Simulation summary

Mg1 Pt2 (space group P-62m) was studied in DFT (PBEsol), where its ab-plane electron-phonon resistivity at room temperature equals 6.899 uOhm cm, its phonon contribution to the c-axis resistivity at room temperature equals 11.04 uOhm cm, its electron-phonon coupling constant λ equals 0.197 and its electron mean free path at room temperature equals 14.78 nm.